Simulation summary

IrInO4 (P21/c, #14), (001) face, 7.8 Å slab; TASK (remark: doubtful: so small a gap may close between the k-points); theoretical band gap: 0.0 eV
TaCoNi (I4mm, #107), (100) face, 4.7 Å slab; EAM (force field); surface energy: 2.2 J/m2
CaBi2O6 (P-31m, #162); r2SCAN meta-GGA; volume: 15 Å³/atom
Na2AcSbTe4 (P2/m, #10); SCAN0; theoretical widest gap near the Fermi level: 1.917 eV; theoretical gap between filled and empty levels: 1.917 eV